Simulation summary

## B2FeInO6 (R-3, rhombohedral), at 600 K
r²SCAN+U results
lattice thermal conductivity along the a axis: 7.0 W/mK
κ_L,b: 7.0 W/mK
κ_L along c: 5.9 W/mK